DFT results

harmonic transition-state theory on rev-vdW-DF2 predicts that the reaction Mo(cyclo[CCHCHCHCH])(Cp)* → Mo(Cp)* + cyclo[CCHCHCHCH]* on Mo(111) (remark: this method missed its lab check on barriers; an adsorbate's ring lies on the surface, and has nearly left its metal; the barrier may be far too high, as the path may not begin at the reactant's lowest pose) has a log10 of the forward rate constant in s⁻¹ at 200 °C of 4.0, a log10 of the forward rate constant in s⁻¹ at 300 °C of 5.5 and a log10 of the forward rate constant in s⁻¹ at 400 °C of 6.5.
harmonic transition-state theory on rev-vdW-DF2 predicts that the cleavage reaction H2O2(a) → 2 OH(a) on the CH2CHCH2-covered Rh(111) facet (3.0 CH2CHCH2 per square nanometre) (1.01 nm² cell) (remark: this method missed its lab check on clean surfaces' barriers) has a log10 of the forward rate constant in s⁻¹ at 200 °C of 13.0, a log10 of the forward rate constant in s⁻¹ at 300 °C of 13.1, a log10 of the forward rate constant in s⁻¹ at 400 °C of 13.1 and a common logarithm of the rate constant of the back reaction in s⁻¹ per site, at 300 °C and unit coverages of -10.4.
harmonic transition-state theory on RPBE//rev-vdW-DF2 predicts that the reaction NHNH* → 2 NH* on Ir(100) has a log10 of the forward rate constant in s⁻¹ at 200 °C of 8.4, a log10 of the forward rate constant in s⁻¹ at 300 °C of 9.3, a log10 of the forward rate constant in s⁻¹ at 400 °C of 9.9, a common logarithm of the rate constant of the back reaction in s⁻¹ per site, at 300 °C and unit coverages of 3.8 and a log10 of the reactive sticking coefficient at 300 °C of 0.0.
harmonic transition-state theory on RPBE//rev-vdW-DF2 predicts that the reaction Al(dmap)Cl2* → Al(dmap)Cl* + Cl* on Al-terminated NiAl(100) (dmap: 1-dimethylamino-2-propoxide) has a log10 of the forward rate constant in s⁻¹ at 200 °C of 12.0, a log10 of the forward rate constant in s⁻¹ at 300 °C of 12.1, a log10 of the forward rate constant in s⁻¹ at 400 °C of 12.2, a common logarithm of the rate constant of the back reaction in s⁻¹ per site, at 300 °C and unit coverages of 9.3 and a log10 of the reactive sticking coefficient at 300 °C of 0.0.
harmonic transition-state theory on optB88-vdW//rev-vdW-DF2 gives SiFI3* → SiI3* + F* on the Mo/Si-terminated (110) surface of tetragonal MoSi2 (remark: the same calculation in rev-vdW-DF2 missed its lab check on barriers; the saddle has no imaginary mode on a rigid slab; it probably has a faster way to split; an earlier saddle may be higher) a log10 of the forward rate constant in s⁻¹ at 200 °C of 6.4, a log10 of the forward rate constant in s⁻¹ at 300 °C of 7.5, a log10 of the forward rate constant in s⁻¹ at 400 °C of 8.3, a common logarithm of the rate constant of the back reaction in s⁻¹ per site, at 300 °C and unit coverages of 9.5 and a log10 of the reactive sticking coefficient at 300 °C of 0.0.
harmonic transition-state theory on RPBE//rev-vdW-DF2 gives loss of one I atom from adsorbed AlClI2 to the surface, forming AlClI* and I*, on Al-terminated Ni2Al3(10-11) a log10 of the forward rate constant in s⁻¹ at 200 °C of 10.2, a log10 of the forward rate constant in s⁻¹ at 300 °C of 10.7, a log10 of the forward rate constant in s⁻¹ at 400 °C of 11.0, a common logarithm of the rate constant of the back reaction in s⁻¹ per site, at 300 °C and unit coverages of 8.5 and a log10 of the reactive sticking coefficient at 300 °C of 0.0.
harmonic transition-state theory on RPBE//rev-vdW-DF2 predicts that the reaction Al(acac)(CH3)2* → Al(CH3)2* + acac* on Al/Cu-terminated η2-CuAl(001) (axes b < c < a) (acac: acetylacetonate) (remark: only an estimate, as no saddle converged) has a log10 of the forward rate constant in s⁻¹ at 200 °C of 2.3, a log10 of the forward rate constant in s⁻¹ at 300 °C of 4.5, a log10 of the forward rate constant in s⁻¹ at 400 °C of 6.0, a common logarithm of the rate constant of the back reaction in s⁻¹ per site, at 300 °C and unit coverages of 5.4 and a log10 of the reactive sticking coefficient at 300 °C of -13.4.
harmonic transition-state theory on r2SCAN+rVV10//rev-vdW-DF2 gives the reaction Hf(CH3)(Cp)* → Hf(CH3)* + (Cp)* on Si-terminated HfSi(210) (axes b < c < a) (remark: the same calculation in rev-vdW-DF2 missed its lab check on barriers; the saddle has no imaginary mode on a rigid slab; the barrier may be too low, as DFT didn't follow the whole path; a much lower path may exist; DFT didn't follow the whole path) a log10 of the forward rate constant in s⁻¹ at 200 °C of -15.2, a log10 of the forward rate constant in s⁻¹ at 300 °C of -10.4, a log10 of the forward rate constant in s⁻¹ at 400 °C of -7.0 and a common logarithm of the rate constant of the back reaction in s⁻¹ per site, at 300 °C and unit coverages of 4.8.
harmonic transition-state theory on r2SCAN+rVV10//rev-vdW-DF2 predicts that I loss from adsorbed cyclo[C(CH3)CH(SiI2)CHCHCH] to give adsorbed cyclo[C(CH3)CH(SiI)CHCHCH] and adsorbed I on Sc/Si-terminated ScSi(010) (axes ordered c < a < b) (remark: the same calculation in rev-vdW-DF2 missed its lab check on barriers) has a log10 of the forward rate constant in s⁻¹ at 200 °C of 11.9, a log10 of the forward rate constant in s⁻¹ at 300 °C of 12.1 and a log10 of the forward rate constant in s⁻¹ at 400 °C of 12.2.
harmonic transition-state theory on rev-vdW-DF2 gives the reaction HI* → H* + I* on Ru(0001) precovered with 1.3 dmpd per nm² (1.59 nm² cell, dmpd: 2,4-dimethylpentadienyl) (remark: this method missed its lab check on clean surfaces' barriers; an adsorbed state may be short-lived; the saddle is mainly another motion than the bond's breaking) a log10 of the forward rate constant in s⁻¹ at 200 °C of 10.4, a log10 of the forward rate constant in s⁻¹ at 300 °C of 10.8 and a log10 of the forward rate constant in s⁻¹ at 400 °C of 11.1.
harmonic transition-state theory on r2SCAN+rVV10//rev-vdW-DF2 predicts that the elementary step Si3H8* → SiH3SiH2SiH2* + H* on NiSi(111) (Ni/Si termination, Cl precoverage 6.9 nm⁻²) (1.16 nm² cell) (remark: the same calculation in rev-vdW-DF2 missed its lab check on clean surfaces' barriers; an adsorbed state may be short-lived) has a log10 of the forward rate constant in s⁻¹ at 200 °C of 10.7, a log10 of the forward rate constant in s⁻¹ at 300 °C of 11.1 and a log10 of the forward rate constant in s⁻¹ at 400 °C of 11.3.
harmonic transition-state theory on RPBE//rev-vdW-DF2 gives the dissociation of adsorbed HCl into adsorbed Cl and H on the Si-terminated CoSi2(111) surface precovered with 5.4 N per nm² (1.12 nm² cell) (remark: the surface itself rearranges; the layer rearranges into a lower form than its reference; an adsorbed state may be short-lived; only a state on top of the layer, and a chemisorbed one may have been missed; counts from the reactant's rearranged layer; may include a further rebuilding of the surface; the layer is metastable) a log10 of the forward rate constant in s⁻¹ at 200 °C of 9.3, a log10 of the forward rate constant in s⁻¹ at 300 °C of 9.8 and a log10 of the forward rate constant in s⁻¹ at 400 °C of 10.1.
harmonic transition-state theory on r2SCAN+rVV10//rev-vdW-DF2 predicts that the reaction (Cp)* → CHCHCHCHCH* on Al/Ru-terminated RuAl(110) (remark: the same calculation in rev-vdW-DF2 missed its lab check on barriers; the slab's lower magnetic state isn't used) has a log10 of the forward rate constant in s⁻¹ at 200 °C of 4.7, a log10 of the forward rate constant in s⁻¹ at 300 °C of 6.1, a log10 of the forward rate constant in s⁻¹ at 400 °C of 7.1 and a log10 k_b(300 °C) in s⁻¹, backward reaction of 6.5.
harmonic transition-state theory on optB88-vdW//rev-vdW-DF2 gives the reaction Ni(CH2CHCH2)(Cp)* → Ni(CH2CCH2)(Cp)* + H* on Si-terminated NiSi2(111) precovered with 5.2 CH2CHCH2 per nm² (1.15 nm² cell) (remark: the same calculation in rev-vdW-DF2 missed its lab check on clean surfaces' barriers; the surface itself rearranges; the layer rearranges into a lower form than its reference; the layer has a lower arrangement that the search missed; counts from the reactant's rearranged layer; the top may be too high, as its layer is in a higher form than the reactant's; the search may have missed a lower arrangement of the layer; may be too fast, as any rise to the separated fragments isn't counted) a log10 of the forward rate constant in s⁻¹ at 200 °C of -14.6, a log10 of the forward rate constant in s⁻¹ at 300 °C of -10.1 and a log10 of the forward rate constant in s⁻¹ at 400 °C of -6.9.
harmonic transition-state theory on optB88-vdW//rev-vdW-DF2 gives loss of one O atom from adsorbed MoOBr3 to the surface, forming MoBr3* and O*, on Si-terminated Mo5Si3(110) (remark: the same calculation in rev-vdW-DF2 missed its lab check on barriers) a log10 of the forward rate constant in s⁻¹ at 200 °C of 10.3, a log10 of the forward rate constant in s⁻¹ at 300 °C of 10.7, a log10 of the forward rate constant in s⁻¹ at 400 °C of 11.1 and a common logarithm of the rate constant of the back reaction in s⁻¹ per site, at 300 °C and unit coverages of -0.4.
harmonic transition-state theory on optB88-vdW//rev-vdW-DF2 predicts that the reaction CH4* → CH3* + H* on Si-terminated C54-TiSi2(111) precovered with 10.3 CH3 per nm² (1.36 nm² cell) (remark: the same calculation in rev-vdW-DF2 missed its lab check on clean surfaces' barriers; the surface itself rearranges; the layer rearranges into a lower form than its reference; the layer has a lower arrangement that the search missed; the barrier may be too high, as the path starts above the reactants' lowest state; counts from the reactant's rearranged layer; the top may be too high, as its layer is in a higher form than the reactant's; may include a further rebuilding of the surface) has a log10 of the forward rate constant in s⁻¹ at 200 °C of -22.3, a log10 of the forward rate constant in s⁻¹ at 300 °C of -16.8 and a log10 of the forward rate constant in s⁻¹ at 400 °C of -12.9.